## gaseous CrO2I2, name: diiododioxochromium
B2GP-PLYP-D3(BJ)//ωB97X-D3(BJ) results
remark: not checked against measurements; the double hybrid and the other functionals disagree; spin-contaminated; this method's vertical and adiabatic electronic energies are in an impossible order, so at least one is poor; probably a little low, as the bonds to iodine come out too short
vertical electron affinity: 1.33 eV

## gaseous Ir(CO)(PMe3), name: carbonyl(trimethylphosphine)iridium
ωB97M-V//ωB97X-D3(BJ) results
remark: not checked against measurements; unsure, as CCSD(T) disagrees; includes a large, rough spin-orbit shift
vertical electron affinity: 0.12 eV
adiabatic electron affinity: 0.58 eV

## gaseous VCl3(NMe2), name: trichloro(dimethylamido)vanadium
CCSD(T)//ωB97X-D3(BJ) results
remark: not checked against measurements; spin-contaminated
vertical electron affinity: 2.26 eV